When ScBiO₂Te (I4mm) is calculated with MACE-MPA-0+D3(BJ) (machine-learned potential), the stiffness matrix element C44 is 22.65 GPa, the polycrystalline Poisson's ratio ν (Hill average) is 0.323, the polycrystalline longitudinal sound velocity is 4.296 km/s, the polycrystalline shear wave velocity is 2.198 km/s and the Debye temperature from elastic constants is 280.1 K.

When WMo2N3 (P63/mmc) (at 5 GPa) is calculated with DFT (PBE), the DOS within ~0.4 eV of EF is 0.462 states/eV per atom.